Computed values

According to r²SCAN+rVV10, a Si atom (in C6H14NSi; bonded to N and 2 C, and to O of the surface) of the adsorbed product of the step O-H* + SiMe3(NC4H8) → O-SiMe2(NC4H8)* + CH4 on α-cristobalite SiO2(101) with 4.9 single silanols per nm² (coverage 0.61 per nm²) (remark: the product may have lower forms) has a d(Si–N) of 1.76 Å, a d(Si–C) of 1.85 Å, an adsorbate–surface Si–O bond length of 1.64 Å and a vertical offset Δz from the highest non-H atom of the pre-adsorption surface of 1.6 Å.
At the B2GP-PLYP-D3(BJ)//ωB97X-D3(BJ) level, the capture of a free electron by vapor-phase Zn(SiCl3)Cl with dissociation to ZnCl⁻ + SiCl3 (remark: not checked against measurements) shows a thermochemical threshold E_th(0 K) of 0.93 eV.
According to one-shot HSE06 on r²SCAN+rVV10 orbitals and geometries, a free-standing (110) slab of tetragonal (P42/nmc) HfO2 with 6 cation layers (indexed in a 3.6 × 3.6 × 5.2 Å basis, double-sided replacement of oxygen with NH, 2 per side per 26 Å² cell) (remark: this method missed its lab check; it may have no barrier to the lower form; sensitive to the arrangement of H; only metastable; the k-mesh can miss a band edge) has an ionisation energy from the bulk band edge (mean of both faces) of 7.26 eV.
At the HISS level, interstitial C near the interface of SiO2 on 4H-SiC(11-20) (6.4 Å into the 4H-SiC from interface 1, bonded to 1 C + 2 Si at charge +2, bonded to 1 C + 3 Si at charge -2) (remark: one site in one model; shallow levels aren't counted) shows a thermodynamically stable charge state with E_F at the 4H-SiC valence band maximum of 2 e and an equilibrium charge state at E_F = E_C in 4H-SiC of -2 e.
According to HSE06 on r²SCAN geometries, an O atom (bonded to 3 In and 1 Zn; to 3 In without the defect; 3.29 Å from the defect) at an O vacancy holding one H (charge -1; as H on metal; the missing O was bonded to 1 In, 1 Ga and 1 Zn; nearest metals Zn at 1.5 Å, Ga at 1.9 Å, In at 2.2 Å, Zn at 2.7 Å and In at 3.1 Å) in low-density non-crystalline InGaZnO4 (mass density 5.24 g/cm³) (remark: such values missed their lab check; a learned potential made the glass; metals trap two of the electrons, and in HSE06 such forms are almost never as stable as charge +1) has a ¹⁷O NMR quadrupolar coupling parameter C_Q of -3.12 MHz.
According to DFT (r2SCAN), V_O with 2 added F near the a-HfO2/a-In3GaZn2O8 interface (in the amorphous In3GaZn2O8, 0.5 Å away from interface 1) (remark: one site in one model; not checked against measurements) has a total detachment energy of 2 F to free atoms at unchanged charge state 0 of 10.13 eV and a binding energy of 2 F relative to free atoms (positive = bound), with the Fermi level at the conduction band minimum of amorphous In3GaZn2O8 of 10.13 eV.
At the transition-state theory on RPBE//r²SCAN+rVV10 level, the etch step (*Si)GeI3 + HF(g) → *SiH + GeI3F(g) (HF breaking the last Ge-Si back bond) on (111) surface of silicon with one H atop every top-layer Si atom (in-plane supercell area: 1.15 nm2) (remark: r2SCAN+rVV10 missed its lab check on barriers) shows a log10 r (r in s⁻¹ per free site) from the gas phase at 1 Torr, 25 °C of -31.4, a log10 r (r in s⁻¹ per free site) from the gas phase at 1 Torr, 250 °C of -16.7 and a log10 r (r in s⁻¹ per free site) from the gas phase at 1 Torr, 600 °C of -8.7.
At the optB88-vdW on rev-vdW-DF2 geometries level, an ordered monolayer of the thiol C6H5F9S (R-SH → RS* + H*, R = 1H,1H,2H,2H-perfluorohexyl, H* on a surface anion) on clean monoclinic WO3(001) (areal density 1.84 nm⁻², 1-molecule supercell) (remark: this kind of calculation missed its lab check; such changes were mostly too negative; protons moved, so the layer isn't quite the equation's product) shows a work function change upon coating (vacuum level shift, no band bending) of -0.46 eV.
At the PBE0-D3(BJ)//ωB97X-D3(BJ) level, the gas-phase ion-pair formation e⁻ + SiMe3(CH2Ph) → SiMe3⁺ + CH2Ph⁻ + e⁻ (remark: not checked against measurements) shows a thermochemical threshold E_th(0 K) of 8.70 eV.
At the transition-state theory on r²SCAN+rVV10 level, Mo(CO)6 adsorbed on a full inhibitor layer of bis(dimethylamino)dimethylsilane (bound by SiMe2(NMe2)2 + H* → SiC4H12N* + C2H7N; 1.8 per nm²), less one molecule per cell, on amorphous Al2O3 surface bearing 7.2 OH groups per nm² (1.11 nm² periodic slab model) (remark: not checked against measurements; one patch of a glass that a learned potential made; the slab has a lower form; with estimated vibrations) shows an Arrhenius E_a for molecular desorption at 250 °C of 0.68 eV, a lg(A/s⁻¹) for desorption of the undissociated molecule, T = 250 °C of 16.4, a log10 of the rate constant for non-dissociative desorption in s⁻¹ at 150 °C of 8.4, a log10 of the rate constant for non-dissociative desorption in s⁻¹ at 250 °C of 9.9 and a log10 of the rate constant for non-dissociative desorption in s⁻¹ at 350 °C of 10.9.
At the LAK level, orthorhombic MoP2 in Cmc2_1, orthorhombic (r2SCAN-optimized geometry with lattice parameters a < c < b) shows an average Fermi velocity of 4.30 ×10⁵ m/s.
According to r²SCAN-D4/SMD//B3LYP-D4, neutral Ga–P bond hydrolysis in Ga(OH)2(H2O)–PH2 (GaP cluster model) in water (hydrolyzed in pure water, 4 more waters included explicitly) (remark: this method missed its lab check; includes the metal's uptake of water; the metal may hold too few waters) has a ΔG_RC relative to isolated reactants (T = 25 °C) of -22.6 kJ mol⁻¹, a Gibbs energy of the first transition state relative to the separated reactants (2 H transfers, 25 °C) of 36.5 kJ/mol, a free energy ΔG of the uncleaved intermediate (no group other than water added to the metal) measured from the separate reactants at 25 °C of -1.3 kJ mol⁻¹ and a ΔG of the product complex vs. separated reactants (25 °C) of -20.4 kJ mol⁻¹.
At the r²SCAN-D4//ωB97X-D3(BJ) level, the gas-phase reaction SiHCl3 + HI → SiCl3I + H2 shows a ΔH_r(T = 298 K) of -59.5 kJ mol⁻¹.
According to DFT (r2SCAN), a Zn atom (bonded to 4 O at 1.87 to 2.07 Å) in amorphous In-Zn oxide (In:Zn = 1:3) (defect-free, quenched sample 4) (remark: such values missed their lab check; a learned potential made the glass) has a zinc-67 quadrupolar coupling C_Q of -22.1 MHz and a quadrupolar asymmetry parameter η_Q of 0.88.
According to DFT (r2SCAN), an O atom (bonded to 3 Ga and 1 Zn at 1.96 to 2.09 Å) in amorphous oxide of Ga and Zn in the atomic ratio 1:1 (non-defective cell, melt-quench realization 2) (remark: such values missed their lab check; a learned potential made the glass) has a ¹⁷O NMR quadrupolar coupling parameter C_Q of 2.19 MHz and a quadrupolar asymmetry parameter η_Q of 0.39.
At the RPBE//rev-vdW-DF2 level, the reaction Zn(C2H5)2* + IrF6* → Zn(C2H5)2F* + IrF5* on Ir(111) (remark: the path may rise further; only an estimate, as no saddle converged; a reactant or product has no intact minimum) shows a ΔE‡ from the separately adsorbed reactants of 0.99 eV.
At the ωB97M-V/SMD//B3LYP-D4 with 12 explicit outer waters level, the aqueous half-reaction [VOCl(OH)(H2O)2] + e⁻ ⇌ [VCl(OH)3(H2O)]⁻ (remark: the method's mean absolute error on like measurements is 0.19 V) shows a standard reduction potential vs. SHE of 0.06 V.
According to ωB97X-D3(BJ), the gas-phase protolysis Al(N(CH3)2)3 + CH3OH → Al(N(CH3)2)2(CH3O) + HN(CH3)2 has a ΔS_rxn at 298 K and 1 bar of 28.6 J/(mol K) and a ZPE correction to ΔH_rxn of 2.7 kJ mol⁻¹.
At the optB88-vdW//rev-vdW-DF2 level, the loss of one O atom from adsorbed CH2ICHO to the Ru(0001) surface, leaving CH2ICH* and O* (remark: not checked against measurements) shows a reaction energy with each species adsorbed separately of -0.94 eV.
At the rev-vdW-DF2 level, SiN(C(CH3)(NCH(CH3)2))(CH(CH3)2) adsorbed on Cu(111) shows a total net Bader charge summed over the adsorbate atoms of 0.30 e, a ΔΦ upon adsorption (1 adsorbate per 1.41 nm²) of -1.38 eV and a harmonic ν_max of the adsorbate of 3138 cm-1.
At the DFT (PBEsol) level, a free-standing 2.94 nm thick (100) film of Pt in Fm-3m (15 atomic layers, 300 K, current along [001]) (remark: not checked against measurements) shows a ballistic conductance divided by width (G_b/W) of 65.2 G₀/nm, a ballistic conductance per unit cross-sectional area of 1.72 ×10¹⁵ S/m², an area-normalized ballistic conductance relative to bulk of 0.786 and a conductivity relative to bulk at the same constant relaxation time of 0.613.
At the hybrid DFT (HSE06) level, the F-O pair (F_C–O_i) in 4H-SiC (charge-state-specific ground-state geometry) (remark: not checked against measurements) shows a lowest principal value of the elastic dipole tensor for q = +1, E_F = E_VBM (positive = expansive) of 6.5 eV, a median eigenvalue of P_ij for q = +1 and E_F = E_v (positive = lattice expansion) of 10.0 eV and a maximum eigenvalue of the elastic dipole tensor P_ij for q = +1 and E_F = E_VBM (positive = expansive) of 25.0 eV.
At the DFT (r2SCAN) level, an In atom (bonded to 6 O; to 5 O without the defect; 3.07 Å from the defect) at an O vacancy (charge +2; the missing O was bonded to 2 In and 1 Ga; nearest metals In at 2.1 Å, Ga at 2.4 Å, In at 2.8 Å, In at 3.1 Å and In at 3.5 Å) in amorphous oxide of In and Ga in the atomic ratio 3:1 (remark: not checked against measurements; a learned potential made the glass; includes a lasting rearrangement of the glass; without the cell's charged background, about 0.2 eV higher per unit of positive charge; with the core hole its sign may differ) shows a ΔE_B(In 1s, initial state) with respect to the pristine-film In average of 0.35 eV and a defect-induced initial-state shift in the In 1s binding energy of the same atom of -0.23 eV.
At the rev-vdW-DF2 level, the decomposition of surface-bound HCOOH to surface-bound HCOO and H on Mo(110) with 5.3 coadsorbed Br atoms per nm² (periodic surface cell of 1.12 square nanometres) (remark: this method missed its lab check on clean surfaces' barriers; the layer rearranges into a higher form than its reference, and a lower one may exist; any barrier to entering the layer is left out) shows an E_TS relative to the gas-phase reactant of -0.57 eV.